formula	space group	theory	remark	result
Y$_{5}$Sc$_{4}$ intermetallic	I4/mmm	r2SCAN	-	energy width ΔE of the hyperbolic window 0.00 eV; average interband ε₂ between 800 and 2500 nm 32
Rb6Au2I3Cl	C2/m	r²SCAN+rVV10	-	energy above the convex hull 49 meV atom⁻¹; E$_{coh}$ 2.80 eV per atom; mass density 4.22 g/cm3; E$_{form}$ (SOC) -1.243 eV per atom
Cu$_{2}$NiO$_{4}$ (copper nickel oxide)	C2/m	r²SCAN+U	elastically unstable	elastic constant C$_{44}$ -124 GPa; elastic constant C$_{55}$ 28.0 GPa; elastic constant C$_{66}$ 29.8 GPa; elastic constant C$_{15}$ -10.0 GPa; elastic constant C$_{25}$ 8.4 GPa; elastic constant C$_{35}$ -20.8 GPa
BaPt$_{3}$Al$_{2}$ intermetallic	P6/mmm	r2SCAN	-	ρλ figure of merit along the worst transport axis 24.1 ×10⁻¹⁶ Ω m²